formula; space group; theory; effective electron mass along a direction 13° from [010] [m_0]; electron mass 16° off the a-axis [m_0]; me* (12° from c*) [m_0]
triclinic C₁₅H₁₀Cl₂O; P1̄; r2SCAN+rVV10; 2.0; 13; 33